DFT results

* AlBiO₆Pb₂ (Fm-3m, cubic), at 12 GPa: HSE06@PBE computed lowest direct bandgap 2.444 eV
* cubic BTO, (001) biaxial strain, ε∥ = +3%, ε⊥ = 0: LAK computed lowest direct bandgap 2.274 eV [lab value: unstrained BaTiO3 (Pm-3m): band gap 3.41 eV (thermal gap from high-temperature equilibrium conductivity (above 600 C), conductivity minimum vs PO2)]
* Mg₅O₆Zn (P31m, trigonal): PBE+D3 computed lowest direct bandgap 2.953 eV
* GaIn₂N₄Sc (Cm, monoclinic), biaxial ε∥ = -1.5%, (001) plane: GLLB-SC computed lowest direct bandgap 2.053 eV